First-principles data

vysotskite (palladium sulfide) in P4₂/m, slab: large | RPBE | *CO adsorption energy ΔE from RPBE: -1.018 eV
(01-18)-oriented Zr₄C₃N surface in R-3m | RPBE | *CO adsorption energy ΔE from RPBE: -1.25 eV
(010)-oriented Sc₂Zr₃N₄ surface in C2/m, slab: large | RPBE | *CO adsorption energy ΔE from RPBE: -2.909 eV
CsZnBi in P-6m2 | RPBE (remark: relaxed again to a volume 14% larger than its try's) | *CO adsorption energy ΔE from RPBE: -0.10 eV | *COOH adsorption energy ΔE from RPBE: -0.19 eV | E_ads(CO) − E_ads(COOH) (RPBE): 0.09 eV
(010)-oriented Sn₃Se surface in Pmm2 | RPBE (remark: relaxed again to a volume 9% larger than its try's) | *CO adsorption energy ΔE from RPBE: -0.01 eV
(10-10)-oriented MAX-phase Mo₂GaC surface | RPBE | *CO adsorption energy ΔE from RPBE: -1.434 eV
(103)-oriented Ni₇InAs₂ surface in I4/mmm | RPBE | *CO adsorption energy ΔE from RPBE: -1.92 eV
Ta₅Mo₃ in P4/mmm | RPBE | *CO adsorption energy ΔE from RPBE: -1.902 eV
Ta₄NbRh in Cmmm | RPBE | *CO adsorption energy ΔE from RPBE: -2.225 eV
Pt2Ga3 in P-3m1, (01-11) surface | RPBE | *CO adsorption energy ΔE from RPBE: -0.63 eV
Zr₄CuGe in P4/mcc, slab: large | RPBE (remark: −2.85 eV and −2.41 eV on other faces) | *CO adsorption energy ΔE from RPBE: -2.783 eV
Pd₇Au₄Hg in P-1 | RPBE | *CO adsorption energy ΔE from RPBE: -1.24 eV | *COOH adsorption energy ΔE from RPBE: -0.30 eV | E_ads(CO) − E_ads(COOH) (RPBE): -0.93 eV